r2SCAN run on InZn3Sc4 in R-3m finished: shear modulus = 45 GPa, Young's modulus of elasticity = 113 GPa
r2SCAN run on Hf4ScN5 in I4/m finished: bulk modulus K = 270 GPa
r2SCAN run on Sc2Sr3Ge3O12 in Ia-3d, (211) surface finished: specific surface energy = 1.66 J m-2
G₀W₀@r²SCAN, with spin-orbit coupling where it matters, at 300 K run on NbTi3La3Ba2O15 in P3c1 finished: m*_DOS (electrons, G0W0) = 3.37 m₀
r2SCAN run on PmCuOSe in P4/nmm finished: formation energy per atom = -2.15 eV/atom
r²SCAN+rVV10 run on YNiIn in P-62m finished: width of the spectral range with hyperbolic behavior = 0.00 eV, C*_ab = 5, L* = 77.9, colour coordinate a* = -4, b* = 3, smallest principal plasma frequency ħω_p = 3.06 eV
r²SCAN+rVV10 run on MnGdSi in P4/nmm finished: theoretical E_gap = 0.00 eV
PBEsol run on Nb2CaO6 in Pbcn finished: net magnetic moment μ = 0.00 Bohr magnetons per atom
r²SCAN+DMFT at 600 K with a fixed double counting run on Ga3Mn2 in P4132, double counting: fixed, bands: r2scan, kelvin: 600 finished: relative change in resistivity for a tenfold reduction in the assumed scattering rate = 1 %, DMFT-calculated S²/ρ in the PM phase at 600 K = 0.1 μW/(cm K²), paramagnetic-state electron thermal conductivity at 600 K from dynamical mean-field theory = 7.4 W m-1 K-1
Meep, on r²SCAN run on PtAu in P4/mmm finished: dense-line contrast of the mask = 98.6 %, best focus (BF) difference between two pitches on the photomask = 5.8 nm
Boltzmann equation in r²SCAN run on SnAg3Pd6 in P2/m, temperature: 300 (remark: without scattering by electrons; metallic, and in good metals electrons carry most of the heat; the lattice part leaves out scattering by electrons, so may be too high) finished: average κ_L at 300 K (BTE, r2SCAN) = 3.57 W m-1 K-1, lowest directional κ_L at 300 K (r2SCAN, phonon BTE) = 3.28 W m-1 K-1, ratio of maximum to minimum directional lattice thermal conductivity at 300 K from the Boltzmann transport equation with the r2SCAN functional = 1.18
r²SCANh run on wakefieldite (VYO4) finished: theoretical lowest direct bandgap = 4.26 eV, volumetric mass density = 4.27 g cm⁻³, formation energy with respect to competing phases = -202 meV per atom; vs experimental value: optical gap = 4.0 eV (approximate absorption edge), density = 4.22 g/cm³ (298 K)